First-principles data

## free-standing ZrO2 slab (parent phase: monoclinic P21/c, orientation: (111), cation layers: 5), 1 added O (peroxo) per side per 49 Å² cell
r2SCAN+rVV10 results
remark: not checked against measurements; rough
ΔE(S→T): 3.3 eV

## free-standing HfO2 slab (parent phase: monoclinic P21/c, orientation: (-101), cation layers: 8), 1 added O (peroxo) per side per 35 Å² cell
r2SCAN+rVV10 results
remark: not checked against measurements; rough
ΔE(S→T): 3.4 eV

## freestanding (111)-oriented Hf0.5Zr0.5O2 thin film 5 cation layers thick, cut from the ferroelectric orthorhombic Pca2_1 phase, P ∥ c, alternating Hf/Zr planes, 4 O_ads (peroxo) per face per 45 Å²
r2SCAN+rVV10 results
remark: not checked against measurements; rough
ΔE(S→T): 3.7 eV